rev-vdW-DF2 predicts that SiH3CH3 adsorbed on Si-terminated IrSi(011) (axes b < a < c) precovered with 8.9 CH3 per nm² (A = 1.57 nm²) (remark: the layer rearranges into a lower form than its reference) has a C-H bond length within the adsorbate of 1.10 Å, a C-Si bond length within the adsorbate of 1.88 Å and a longest Si-H bond length within the adsorbate of 1.50 Å.